indium copper titanium chloride (InCuTiCl6) (P312, #149) (biaxially strained by +0.75% in the (0001) plane) was studied in PBEsol, where its ΔE vs. the undeformed cell equals 0.335 meV/atom and its average in-plane normal stress (+ tensile, − compressive) equals 0.298 GPa.
Within MACE-MPA-0 (machine-learned potential), L12 Fe3Pt (Pm-3m, #221) (biaxially strained by +0.5% in the (111) plane) is found to have a ΔE vs. the undeformed cell of 0.626 meV/atom and an average in-plane normal stress (+ tensile, − compressive) of 1.524 GPa.